O vacancy with extra NH, near the a-HfO2/a-In2O3 interface, 2.4 Å into the amorphous In2O3 from interface 1 by HISS (remark: one site in one model; shallow levels aren't counted; the passivant doesn't stay bonded at the defect; the defect moves or rebonds away from this site; includes a wider rearrangement of the stack; a more oxidized form may be more stable) -> stable charge state at the VBM of amorphous In2O3 6 e
Mn replacing Si at the (111) twin boundary in NiSi with the MnP structure, substituting for Si 1.6 Å from the boundary plane, one solute atom per 1.14 nm² by DFT-r2SCAN (remark: not checked against measurements) -> energy of the segregated solute minus that of the solute on a substitutional site in bulk NiSi 0.29 eV
baddeleyite (O2Zr), pair made of a fluorine interstitial and chlorine replacing oxygen (F_i–Cl_O), charge -1, spin 1/2, on the O site with 3 Zr at a mean 2.09 Å, about C1 symmetry, nucleus: Zr with 7 O at 2.05 to 2.28 Å, 5.63 Å from the atom with the most spin by r²SCAN on HSE06 geometries -> atomic spin population (Voronoi partitioning) 0.004 electrons
one Se atom on free-standing monolayer h-BN with a mono-H-terminated tetravacancy (one N and its three neighbours removed, 6 terminated rim atoms), at the transition state for passing through by r²SCAN+rVV10 (remark: within the noise) -> frozen-sheet harmonic wavenumber, 3rd highest guest mode, signed (negative for imaginary) -36 cm^-1
monoclinic HfO2, pair made of tungsten replacing hafnium and silicon replacing hafnium (W_Hf–Si_Hf), net spin 1 μB at charge -1 and 2 μB at charge -2, in a metastable form at charge -1 by DFT-r2SCAN (remark: may be a broken-symmetry spin state; the carrier changes its orbital on the way; the host also self-traps holes; such barriers missed their lab check, and real ones can be far lower) -> nonradiative hole capture barrier in the Marcus approximation, charge state -2 before capture 2.12 eV
freestanding (001)-oriented Hf0.5Zr0.5O2 thin film 6 cation layers thick, cut from the ferroelectric orthorhombic Pca2_1 phase, polar axis c, Hf and Zr in alternate planes, 1×2 cell, with 2 × (OH⁻ added on the positive face and H⁺ added on the negative face), doped with 1 Ba for Hf and 1 O vacancy per 53 Å² cell, dopants in the outermost cation layer at the polarization's negative face by LDA on r²SCAN+rVV10 geometries (remark: not checked against measurements; sensitive to the arrangement of H) -> change in vacuum-level discontinuity on dopant incorporation (surface with positive polarization charge minus surface with negative polarization charge) -0.52 eV
amorphous 1:3:2 indium-gallium-zinc oxide, In atom (bonded to 6 O; to 5 O without the defect; 2.49 Å from the defect) at interstitial H (charge +1; as a hydroxyl; nearest metals Ga at 2.4 Å, In at 2.5 Å, In at 2.5 Å, Zn at 2.7 Å and Ga at 2.9 Å) by HSE06 on r²SCAN geometries (remark: such values missed their lab check, which had only other elements; a learned potential made the glass) -> ¹¹⁵In NMR quadrupolar coupling parameter C_Q -203 MHz
AlN, pair made of calcium replacing aluminum and boron replacing aluminum (Ca_Al–B_Al), charge +1, spin 1, about C1 symmetry, nucleus: N with 3 Al at 1.88 to 1.95 Å and 1 Ca at 2.92 Å, with the most spin by r²SCAN on HSE06 geometries (remark: in a test radical the isotropic part was over 25% off the all-electron value) -> ¹⁴N isotropic hyperfine coupling constant 24.3 MHz, nitrogen-14 anisotropic hyperfine parameter (A∥ − a)/2 17.8 MHz
0°-aligned GaS bilayer with one layer shifting laterally from AbbA BccB to AbbA CaaC registry, at +2% biaxial strain, sites lettered from the bottom, anions in capitals by rev-vdW-DF2 (remark: not checked against measurements) -> shear-type domain boundary energy (Frenkel-Kontorova) 0.693 eV/nm, FK-model line energy of a tensile stacking boundary 1.092 eV/nm, domain wall (DW) width (tensile type, Frenkel-Kontorova estimate) 6.35 nm
polar orthorhombic ZrO2 (space group 29) with cation-site Ba at 6.25% and compensating O vacancies on 3.12% of the O sublattice, clamped to the polar phase's (001) plane at 0% biaxial strain, in its own lowest orientation, one quasi-random Zr30Ba2O62 cell by r²SCAN+rVV10 -> effective coordination number (ECN) of Ba 6.8, average length of bonds to Ba 2.612 Å, effective coordination number (ECN) of Zr 6.5, average length of bonds to Zr 2.140 Å, effective coordination number (ECN) of O 3.2, average length of bonds to O 2.140 Å
zinc-blende ZnS(110) with as many H2S as top-layer Zn, one in three dissociated to SH and H, C atom (in C6H7N; bonded to 2 C and N) of reacted aniline (bonded to the surface, from which H2S came loose), coverage 0.82 per nm² by r²SCAN on r²SCAN+rVV10 geometries (remark: the surface is metastable, as it has a lower form; other products may be lower) -> initial-state Bader charge of C (no core hole) 0.45 e, C Bader charge (core-hole state, incl. hole charge) -0.89 e, gain in QTAIM electron population of the adsorbate due to the core hole (exaggerates the charge transfer) 0.15
the reaction HCOOH* → COOH* + H* on Ir(211) precovered with 1.6 acac per nm², 1.82 nm² cell, acac: acetylacetonate by harmonic transition-state theory on r²SCAN+rVV10//rev-vdW-DF2 (remark: the same calculation in rev-vdW-DF2 missed its lab check on clean surfaces' barriers; the layer has a lower arrangement that the search missed; counts from the reactant's rearranged layer; the top may be too high, as its layer is in a higher form than the reactant's; the search may have missed a lower arrangement of the layer) -> log10 of the reverse rate constant in s⁻¹ at 300 °C, per site at unit coverages -1.4
α-cristobalite SiO2(101) with 4.9 Q3 silanols (single Si-OH) per nm², reaction O-Hf(NEtMe)3* + AcOH → O-Hf(NEtMe)2(OAc)* + HNEtMe (co-reactant's ligand exchange; following O-H* + Hf(NEtMe)4 → O-Hf(NEtMe)3* + HNEtMe; the grafted Hf is bonded to one O and one OH of the surface), 1.63 nm² cell by RPBE//r²SCAN+rVV10 (remark: r2SCAN+rVV10 missed its lab check on barriers; a higher saddle may lie on the way; a lower path may exist; the saddle may be that of another motion) -> activation energy from the adsorbed state 0.52 eV, transition-state energy relative to the separated reactants 0.53 eV
a-GaZnO (Ga:Zn = 1:1), O atom (bonded to 2 Ga and 2 Zn at 1.88 to 2.03 Å), defect-free, quenched sample 3 by r²SCAN with semicore states (remark: such values missed their lab check; a learned potential made the glass) -> nuclear quadrupole coupling constant C_Q of ¹⁷O 1.48 MHz
F/1H-WSe2 (one F atom, free-standing monolayer, one top-side V_Se) by r²SCAN+rVV10 (remark: r2SCAN+rVV10 missed the one such barrier measured; bonds of the sheet break open; the atom probably desorbs more easily than it passes) -> barrier to pass through the sheet from where it lands, from above 5.07 eV, below-to-above crossing barrier from the landing site 2.42 eV
HfO4Zr (Pc), pair made of scandium replacing hafnium and magnesium replacing hafnium (Sc_Hf–Mg_Hf), an ordered alloy, in its lowest form at each charge by DFT-HSE06 (remark: the pair may not be bound; its two charges lie on unlike sites or axes; not checked against measurements) -> charge-state transition level (1-/3-) referenced to the VBM 1.67 eV, d(ET − EV)/dp, -1/-3 level 4 meV/GPa, d[EC − ε(-1/-3)]/dP 7 meV/GPa